Calculated properties

| Compound | Symmetry | Case | Theory | Electron affinity [eV] |
|---|---|---|---|---|
| BiMnSnO6 | P42nm | (210) surface, ending in O over O, O (out of BiMnSnO2) and BiMnSn, from the bulk band edges | HSE06 hybrid DFT | 6.11 |
| Rb<sub>2</sub>WCl<sub>6</sub> (001) | C2/m, #12 | RbCl<sub>3</sub>-terminated, with W beneath, from the bulk band edges | HSE06 hybrid DFT | 4.33 |
| C7H8BNO2 | P212121 | (001) surface, ending in H over CH, H, H, CO, H, BO, C, HN and CH, from the bulk band edges | r²SCAN+rVV10 | 2.55 |
| trivanadium heptoxide (001) | C2/c, #15 | O-terminated, with O and V<sub>2</sub>O<sub>2</sub> beneath, from the bulk band edges | r²SCAN+U | 5.59 |
| Cd4Te3S | Pmm2 | (010) surface, ending in CdTe over CdTe and CdTe, from the bulk band edges | HSE06 hybrid DFT | 4.35 |
| La₃MnAlS₇ (lanthanum manganese aluminum sulfide) | P6₃ | (112̄0) slab, La-terminated, with LaS₂ beneath, from the bulk band edges | r2SCAN meta-GGA | 1.96 |
| rock-salt potassium hydride (110) | - | KH-terminated, with KH beneath, from the bulk band edges | HSE06 hybrid DFT | 0.13 |
| AgPtGaO<sub>4</sub> (101) | Imma, #74 | Ga-terminated, with Ag beneath, from the bulk band edges | r2SCAN meta-GGA | 4.48 |
| iron pyroborate (10-2) | P-1, #2 | O-terminated, with O and Fe<sub>2</sub>B<sub>2</sub>O beneath, from the bulk band edges | r²SCAN+U | 2.03 |
| Ca<sub>2</sub>Ge<sub>7</sub>O<sub>16</sub> (110) | P-4b2, #117 | terminated by 4 O, with 2 Ge beneath, from the bulk band edges | r2SCAN meta-GGA | 4.44 |
| TlGaI<sub>4</sub> (100) | P2<sub>1</sub>/c, #14 | terminated by 2 I, with Tl beneath, from the bulk band edges | HSE06 hybrid DFT | 3.35 |
| calcium chromate (110) | I4<sub>1</sub>/amd, #141 | terminated by 2 O, with CaCr beneath, from the bulk band edges | HSE06 hybrid DFT | 5.01 |
| Li2O | Fm-3m | (111) surface, ending in Li over O, from the bulk band edges | r2SCAN meta-GGA | -1.65 |
| Li2Sn(OH)6 | P21/c | (010) surface, ending in H over half a plane of Li2O4H2, H, O and Sn, from the bulk band edges | HSE06 hybrid DFT | 1.52 |
| CaFe<sub>2</sub>(P<sub>2</sub>O<sub>7</sub>)<sub>2</sub> (01-1) | P-1, #2 | terminated by 2 O, with O beneath, from the bulk band edges | r²SCAN+U | 5.58 |
| strontium fluoroberyllate (11-1) | P2<sub>1</sub>/c, #14 | terminated by F (out of 3 F), with 2 F (out of 3 F) and Sr beneath, from the bulk band edges | r2SCAN meta-GGA | 0.76 |